Computed values

Within DFT-r2SCAN, Yb2Cr2C3 [No. 12] is found to have a plasma frequency of 1.85 eV, a rms Fermi velocity of 1.89 ×10⁵ m/s, a resistivity times mean free path of 29.3 ×10⁻¹⁶ Ω m², a lowest plasma frequency of 0.99 eV, a highest plasma frequency of 2.82 eV and a resistivity times mean free path along best axis of 13.3 ×10⁻¹⁶ Ω m².

Within DFT-r2SCAN, Gd3Mn2C6 [No. 176] is found to have a bulk modulus of 132 GPa.

Within r2SCAN+rVV10, C13H20BrNO2 [No. 2] is found to have a quadrupole coupling size (Br) of 28.5 MHz and a highest NQR line (Br) of 15.6 MHz.

BiHfSbO6 [No. 163] was studied in DFT-r2SCAN, where its bulk modulus equals 144 GPa.

Within DFT-r2SCAN, Ni4Rh [No. 139] is found to have a shear modulus of 110 GPa, a Young's modulus of 285 GPa, a Poisson ratio of 0.29, a density of 9.90 g/cm³, a hydrostatic bulk modulus of 224 GPa and a universal anisotropy index of 0.65.

Within DFT-r2SCAN, Zr2IrZn [No. 38] is found to have an electrons per atom (filled shells, Zr 4d) of 3.2, a band centre from the Fermi level (filled shells, Zr 4d) of -2.14 eV, an electrons per atom (filled shells, Ir 5d) of 8.0, a band centre from the Fermi level (filled shells, Ir 5d) of -3.10 eV, an electrons per atom (filled shells, Zn 3d) of 9.9 and a band centre from the Fermi level (filled shells, Zn 3d) of -7.36 eV.

MoRu4Ga3 [No. 139] was studied in DFT-r2SCAN, where its states at the Fermi level per eV per atom of its element (Mo 4d) equals 0.31, its states at the Fermi level per eV per atom of its element (Ru 4d) equals 0.37, its states at the Fermi level per eV per atom of its element (Ga 4s) equals 0.006 and its states at the Fermi level per eV per atom of its element (Ga 4p) equals 0.064.

Ca4MgPt [No. 216] was studied in DFT-r2SCAN, where its permittivity at 633 nm (ε1) equals -9.8 and its permittivity at 633 nm (ε2) equals 7.9.

Within r2SCAN shifted to the HSE06 gap, K3ErSi3O8(OH)2 [No. 62] is found to have a refractive index at long wavelengths of 1.58, an electronic permittivity of 2.49, a refractive index at 589 nm of 1.59, a birefringence at long wavelengths of 0.019, a birefringence at 589 nm of 0.019 and a Abbe number of 71.

Ba2MgAg4Zn3 [No. 115] was studied in DFT-r2SCAN, where its wavelength (dip in reflectance) equals 490 nm and its reflectance (dip in reflectance) equals 67 %.

CaGa4 [No. 139] was studied in DFT-r2SCAN, where its volume equals 19.8 Å³ per atom.

Within DFT-r2SCAN, La8PdGe5 [No. 82] is found to have a plasma frequency of 0.60 eV, a rms Fermi velocity of 1.35 ×10⁵ m/s, a resistivity times mean free path of 198 ×10⁻¹⁶ Ω m², a lowest plasma frequency of 0.51 eV, a highest plasma frequency of 0.64 eV and a resistivity times mean free path along best axis of 170 ×10⁻¹⁶ Ω m².